First-principles data

Formula & Symmetry & Functional & Result & lab value \\
\hline
SrFe2O4 & P21/c & r2SCAN+U and HSE06 & ion-clamped dielectric constant 3.89; ionic permittivity 8.44; real part of the refractive index 1.97; birefringence magnitude 0.062; sub-gap reflectivity R 0.107; electronic part of the polarisability (α_el) 11.8 Å³ per formula unit & - \\
zincblende gallium arsenide & F-43m, #216 & HSE06 hybrid DFT & ion-clamped dielectric constant 10.8; real part of the refractive index 3.29; birefringence magnitude 0.000; sub-gap reflectivity R 0.285; electronic part of the polarisability (α_el) 8.32 Å³ per formula unit & electronic permittivity = 10.6 (linear fit below 600 K, extrapolated to 0 K), refractive index = 3.3 (below the gap) \\